Simulation summary

[B2GP-PLYP-D3(BJ)//ωB97X-D3(BJ)] electron-impact ion-pair formation from gas-phase GeO(OH)2 giving Ge(OH)2⁺ and O⁻ (remark: not checked against measurements): thermochemical reaction threshold ΔE(0 K) = 11.81 eV
[ωB97M-V//ωB97X-D3(BJ)] gas-phase dissociative electron attachment e⁻ + Mo(NtBu)2(NH2)2 → Mo(NtBu)(NH2)2 + NtBu⁻ (remark: not checked against measurements; far from the other functionals; a ground state's spin is unsure): thermochemical reaction threshold ΔE(0 K) = 4.42 eV
[r2SCAN-D4//ωB97X-D3(BJ)] gas-phase dissociative electron attachment e⁻ + Zr(NHMe)(OMe)3 → Zr(OMe)3 + NHMe⁻ (remark: not checked against measurements): thermochemical reaction threshold ΔE(0 K) = 3.38 eV
[B2GP-PLYP-D3(BJ)//ωB97X-D3(BJ)] the gas-phase dissociative electron attachment e⁻ + MoClBr2 → MoBr2 + Cl⁻ (remark: not checked against measurements): thermochemical reaction threshold ΔE(0 K) = 0.47 eV
[PBE0-D3(BJ)//ωB97X-D3(BJ)] gas-phase ion-pair formation e⁻ + TiEtCl3 → TiEtCl2⁺ + Cl⁻ + e⁻ (remark: not checked against measurements): thermochemical reaction threshold ΔE(0 K) = 8.25 eV
[CCSD(T)//ωB97X-D3(BJ)] electron-impact ion-pair formation from gas-phase IrF2Cl giving IrFCl⁺ and F⁻ (remark: not checked against measurements): thermochemical reaction threshold ΔE(0 K) = 10.12 eV
[CCSD(T)//ωB97X-D3(BJ)] the gas-phase ion-pair formation e⁻ + Si2H5(NiPr2) → NiPr2⁺ (rearranged) + Si2H5⁻ + e⁻, parent molecule: (diisopropylamino)disilane (remark: not checked against measurements): thermochemical reaction threshold ΔE(0 K) = 6.96 eV
[PBE0-D3(BJ)//ωB97X-D3(BJ)] the gas-phase dissociative ionization e⁻ + InMe(nBu) → In(nBu)⁺ + CH3 + 2 e⁻ (remark: not checked against measurements): thermochemical reaction threshold ΔE(0 K) = 7.88 eV